crystal & symmetry & system & functional & result \\
\hline
ScS$_2$H & Cmc2$_1$ & - & HSE06 & computed least direct gap 2.77 eV \\
GaCu$_3$S$_4$ & I-42m & Vac$_{\mathrm{Cu}}$[0], Cu-rich & r²SCAN & formation energy 1.9 eV \\
Fe$_2$CaI$_8$ & C2/m & - & r²SCAN & volume 44 Å³ per atom \\
LaGaO3 & Pm-3m & - & r²SCAN & net magnetic moment 0.0 μB per atom \\